formula	system	theory	shortest bond length between an O atom of the adsorbate and an Hf atom of the surface [Å]	shortest bond length between an C atom of the adsorbate and an O atom of the surface [Å]	shortest hydrogen bond donated by surface O-H groups, H···O distance [Å]	largest change in d(C–O) from the free to the adsorbed molecule [Å]
CO2 on the monoclinic HfO2(-111) facet, hydroxylated with 2.3 terminal and 2.3 bridging OH per nm² and carrying 2.3 H2O per nm²	molecular adsorption, coverage 0.76 nm⁻²	r²SCAN+rVV10	2.12	1.38	1.67	0.122